Within r2SCAN+rVV10, the reaction Ru(C6H6)(chd) → C12H13Ru* + H* (by C-H scission; Ru(C6H6)(chd) = (benzene)(1,3-cyclohexadiene)ruthenium) at a full inhibitor layer of bis(dimethylamino)dimethylsilane (bound by SiMe2(NMe2)2 → SiC6H17N2* + ½ H2; 1.9 per nm²), less one molecule per cell, on clean (0001) facet of Ru (A = 1.57 nm² per cell) (remark: not checked against measurements) is found to have a reaction energy before product desorption, relative to the separated reactants of -2.52 eV.

Within rev-vdW-DF2, CH2C(CH)CH2* dissociation into CH2CCH2* and CH* on the Al/Ir-terminated IrAl(110) surface (remark: not checked against measurements) is found to have a surface reaction energy ΔE, each adsorbate in its own cell of 0.27 eV.

The reaction H* + H* → H2(g) (recombinative desorption) at neighbouring atoms of two dimers in one row (Si-H and Si-H) on otherwise clean Si(001)-2×1 with one As atom substituted at the nearest equivalent top-layer site that is not bonded to the site (A = 2.36 nm² per surface cell) was studied in r2SCAN+rVV10 (remark: not checked against measurements; a bare dimer is flat rather than buckled in some state), where its reaction energy including product desorption equals 2.03 eV and its reaction energy to the adsorbed products, before desorption equals 2.14 eV.

Within optB88-vdW//rev-vdW-DF2, the reaction cod* → cyclo[CH2CH2CHCHCH2CHCHCH]* + H* on Rh(111) (cod: 1,5-cyclooctadiene) (remark: not checked against measurements) is found to have a surface reaction energy ΔE, each adsorbate in its own cell of -0.54 eV.

The reaction Br* + H* → HBr(g) (recombinative desorption) at two bonded surface atoms (Si-Br and C-H) on otherwise H-covered 4H-SiC(11-20) (1.07 nm² cell) was studied in r2SCAN+rVV10 (remark: not checked against measurements), where its reaction energy including product desorption equals 4.02 eV, its reaction energy to the adsorbed products, before desorption equals 3.65 eV and its desorption energy of the volatile product equals 0.37 eV.

Within rev-vdW-DF2, the reaction CH3C(CH2)CH3* → CH3C(CH2)CH2* + H* on Ru/Si-terminated CsCl-type RuSi(110) (remark: not checked against measurements) is found to have a surface reaction energy ΔE, each adsorbate in its own cell of 0.13 eV.

The reaction O-[C5H13O2Si]* + Hf(OtBu)4 → O-Hf(OtBu)3* + [C5H13O2Si]OtBu (Hf(OtBu)4 = tetrakis(tert-butoxo)hafnium) at a full inhibitor layer of trimethoxy(propyl)silane (bound by Si(nPr)(OMe)3 + H* → SiC5H13O2* + CH4O; 2.8 per nm²), less one molecule per cell, on amorphous SiO2 surface bearing 4.1 OH groups per nm² (A = 1.45 nm² per cell) was studied in HSE06-D3(BJ)//r2SCAN+rVV10 (remark: not checked against measurements; one patch of a glass that a learned potential made; the separated products may be too high; the slab has a lower form), where its reaction energy from the separated reactants to the separated products equals -0.40 eV.

Within optB88-vdW//rev-vdW-DF2, PF3* dissociation to PF2* + F* on the CoSi(100) surface exposing both Co and Si (remark: not checked against measurements) is found to have a surface reaction energy ΔE, each adsorbate in its own cell of 0.25 eV.

the splitting of surface-bound SiCl4 into adsorbed SiCl3 and one chlorine adatom on the silicon-terminated (112) face of tetragonal MoSi2 precovered with 7.3 nitrogen atoms per square nanometer (in-plane cell area 1.24 nm²) was studied in r2SCAN+rVV10//rev-vdW-DF2 (remark: not checked against measurements; the surface itself rearranges; the layer rearranges into a lower form than its reference; the layer has a lower arrangement that the search missed; may include a further rebuilding of the surface), where its surface reaction energy ΔE, each adsorbate in its own cell equals -0.87 eV.

The etch step (*Si)(*SiH)2SiH + Cl2(g) → (*Si)(*SiH)2SiCl + HCl(g) (Cl2 replacing H) on Si(110), with one H on each top Si atom (1.25 nm² cell) was studied in HSE06-D3(BJ)//r2SCAN+rVV10 (remark: not checked against measurements), where its reaction energy from separated reactants to separated products equals -2.76 eV.

The reaction SiH2Cl* + H* → SiH2* + HCl(g) (elimination from an adsorbed fragment; the group's Cl leaves with the other site's H) at the two atoms of one dimer (Ge-SiH2Cl and Ge-H) on otherwise H-covered Si(001)-2×1 (2.36 nm² cell) was studied in rev-vdW-DF2//r2SCAN+rVV10 (remark: not checked against measurements; the path's product lies well above the lowest), where its reaction energy including product desorption equals 2.52 eV, its reaction energy to the adsorbed products, before desorption equals 2.28 eV and its desorption energy of the volatile product equals 0.24 eV.

the reaction Mo(NH2)Cl* → Mo(NH)Cl* + H* on Mo/N-terminated β-Mo2N(001) was studied in RPBE//rev-vdW-DF2 (remark: this method puts whole depositions too far uphill; the program warned about an electronic state), where its surface reaction energy ΔE, each adsorbate in its own cell equals 0.00 eV.

The reaction Si-O + H2O → Si-OH + H-O of one molecule with one Si-O bond in porous OSG (SiCOH) network of composition Si27C18O45H54 with three Si atoms for every two methyl groups (for one 1.61 Å Si–O bond chosen for its low-energy transition state, attacked Si coordinated by 4 O, leaving O by 2 Si, Si–O–Si angle 148°) was studied in r2SCAN on r2SCAN+rVV10 geometries (remark: the same calculation in r2SCAN+rVV10 missed its lab check on reaction energies; the glass is a bond-switching model), where its ΔE_rxn (vs. free molecule + empty glass, negative = favourable) equals -0.16 eV.

the conversion of adsorbed Si2H6 and adsorbed bromine into adsorbed SiH3SiH2 and adsorbed HBr on W(110) was studied in r2SCAN+rVV10//rev-vdW-DF2 (remark: not checked against measurements; an adsorbate has partly split), where its surface reaction energy ΔE, each adsorbate in its own cell equals 2.43 eV.

Within rev-vdW-DF2, the dissociation of adsorbed NH3 to adsorbed NH2 and H on Ir(111) with 3.1 preadsorbed acetylacetonate ligands per nm² (1.61 nm² cell, acac: acetylacetonate) (remark: not checked against measurements; the layer rearranges into a higher form than its reference, and a lower one may exist; the layer rearranges into a lower form than its reference; the layer has a lower arrangement that the search missed; the search may have missed a lower arrangement of the layer) is found to have a surface reaction energy ΔE, each adsorbate in its own cell of 0.76 eV.

Within rev-vdW-DF2//r2SCAN+rVV10, the reaction pyridine → C5H5N(H)* (in which the surface's O-H bond parts, with what it took from the surface in brackets) on a-WO3 with 4.1 OH/nm² (W native oxide model) (A = 1.46 nm² per cell) (remark: not checked against measurements; one patch of a glass that a learned potential made) is found to have a reaction energy before product desorption, relative to the separated reactants of -1.32 eV.

Within r2SCAN+rVV10, the reaction NH2* + AcOH → OAc* + NH3 (AcOH = acetic acid) on NH2/NH3-terminated AlN(0001), with NH2 on 3/4 and NH3 on 1/4 of the topmost Al atoms (A = 1.00 nm² per cell) (remark: not checked against measurements; the polar slab has an unscreened field) is found to have a reaction energy before product desorption, relative to the separated reactants of -0.94 eV, a reaction energy from the separated reactants to the separated products of -0.65 eV and a ΔE_des (gaseous product) of 0.29 eV.

Within rev-vdW-DF2, CH3C(CH)(CH3)NH2* → CH3C(CH)CH3* + NH2* on Cu(111) (remark: not checked against measurements) is found to have a surface reaction energy ΔE, each adsorbate in its own cell of 0.18 eV.

the reaction Si2H6* → SiH3SiH2* + H* on Mo(110) precovered with 7.1 F per nm² (1.12 nm² cell) was studied in r2SCAN+rVV10//rev-vdW-DF2 (remark: not checked against measurements; the layer rearranges into a higher form than its reference, and a lower one may exist; an adsorbate has partly split; an adsorbed state may be short-lived; it may split as it lands), where its surface reaction energy ΔE, each adsorbate in its own cell equals -1.31 eV.

Within rev-vdW-DF2, CHNH2* → NH2* + CH* on the N-terminated ε-TaN(10-11) surface (remark: not checked against measurements) is found to have a surface reaction energy ΔE, each adsorbate in its own cell of -1.52 eV.

Within optB88-vdW//r2SCAN+rVV10, the reaction [C2H3O2]* + MoF6 → F* + [C2H3O2]MoF5* at a full inhibitor layer of acetic acid (bound by AcOH + OH* → C2H3O2* + H2O; 5.4 per nm²), less one molecule per cell, on amorphous Al2O3 with 7.2 OH per nm² (1.11 nm² cell) (remark: not checked against measurements; one patch of a glass that a learned potential made; the reference layer relaxed to a lower form; the slab has a lower form) is found to have a reaction energy before product desorption, relative to the separated reactants of -0.08 eV.

The etch step *TiF2 + HF(g) → *TiF2-F + H (on 1 O) (HF splitting its H-F bond; once the site has reacted with 2 HF) on bare tetragonal SrTiO3(001), TiO2-ended (1.21 nm² cell) was studied in ωB97M-V//r2SCAN+rVV10 (remark: not checked against measurements; other bonds change too; the product isn't quite the equation's; the reference surface relaxed to a lower form), where its energy of the product relative to the separated reactants equals -1.95 eV.

the surface step SiI* + H* → HI* + Si* over Si-terminated NbSi2(10-12) was studied in rev-vdW-DF2 (remark: not checked against measurements; a pose with a barely broken bond is lower), where its surface reaction energy ΔE, each adsorbate in its own cell equals 1.52 eV.

Within RPBE//rev-vdW-DF2, Co(CO)3* → Co(CO)2* + CO* on Si-terminated CoSi2(111) with 16.1 preadsorbed Si atoms/nm² (in-plane cell area 1.12 nm²) (remark: this method puts whole depositions too far uphill) is found to have a surface reaction energy ΔE, each adsorbate in its own cell of -0.07 eV.